First-principles data

| crystal | space group | case | method | result |
|---|---|---|---|---|
| gamma-TeO2 | P212121 | (100) surface, 8.6 Å film | HSE | ⟨d_NN⟩ 1.858 angstrom; geometric slab thickness excluding atomic radii 9.831 angstrom; minimum nearest-neighbour distance 1.781 angstrom |
| VPd3Cu2 | - | film, in (101) orientation,, thickness ≈ 13 Å, indexed as {301} in the underlying tetragonal cell, Zn substituted for the outermost Cu | GGA-PBEsol | ⟨d_NN⟩ 2.555 angstrom; z_max − z_min of the atomic positions 12.25 angstrom; nearest-neighbor distance between a substituted site and the rest of the film 2.515 angstrom |